r²SCAN+rVV10 gives Fe2S (space group Cmcm) a formation energy of -0.20 eV/atom.
r2SCAN gives BaCdGe (space group P-6m2) a calculated band gap of 0.00 eV.
r²SCAN+rVV10 gives CsMnFeS3 (space group C2221) a density of 3.92 g/cm³ and a cohesive energy of 4.11 eV/atom.
r2SCAN gives H7NaRh2 (space group Cmmm) a Bader charge of H of -0.20 e.
PBE predicts that Be3FeMn2 (space group R-3m) has a net magnetic moment of 0.00 μB/atom.
PBE gives Ca2H6Os (space group Fm-3m) a net magnetic moment of 0.00 μB/atom.
r2SCAN predicts that BaLi2O7Os2 (space group I4/mmm) has a volume of 11.3 Å³/atom.
r2SCAN gives LuMnSi2 (space group Cmcm) a calculated band gap of 0.00 eV.
In experiments on LuO4Ta (phase not stated), the density is 9.75 g/cm³. r²SCANh gives M-type LuO4Ta (space group C2/c) a calculated least direct gap of 5.67 eV, a density of 9.86 g/cm³ and an energy above competing phases of -61 meV/atom.
r²SCAN+rVV10 predicts that LiO2Rb5S (space group P4/mmm) has a formation energy of -1.27 eV/atom.
Experiment gives PbCrO3 (Pm-3m) an ordered moment of 1.9 μB (for Cr, 4.2 K). r2SCAN gives PbCrO3 (space group Fd-3m) a largest atomic moment of 1.68 μB, a magnetisation of 0.30 T, a size of the spin polarisation at Fermi level of 89 % and a lead of parallel spins over the best other order of 116 meV per magnetic atom.
HSEsol predicts that CaCu2S2 (space group P-3m1) has a formation energy of -1.16 eV/atom.
r2SCAN predicts that FLi4O4P (space group P2_1) has a least principal strain coefficient in a field along the polar axis of -4.0 pC/N, a largest coupling of a shear thickness vibration of 9.5 %, a largest transverse coefficient e31,f of a clamped film of 0.60 C/m² and a largest harvesting figure e31,f²/ε of 6.8 GPa.
HSE06 predicts that Co2O6U (space group P-31m) has a calculated band gap of 2.61 eV.
r²SCAN+rVV10 predicts that AuI2K (space group Pnma) has a net magnetic moment of 0.00 μB/atom.
As measured, Br2Mn (phase not stated) has a Curie-Weiss temperature of -2 K (70 to 180 K). r²SCAN+U fit to orders predicts that Br2Mn (space group C2/m) (transition: Curie) has a Curie-Weiss temperature by the fit to orders of -28 K, a magnon bandwidth by the fit to orders of 13 meV and a spin-wave stiffness by the fit to orders of 15 meV Å².